Computed values

[r2SCAN+rVV10] a single B adatom on Al(111) (remark: the adatom is metastable, as it's lower once it enters or rearranges the surface): d(ad–Al), shortest, most stable site = 1.98 Å, height h at the preferred adsorption site, above the top atom of the clean surface = 0.38 Å, abs(ms) of the adatom from Hirshfeld partitioning, lowest-energy adsorption site = 0.00 μ_B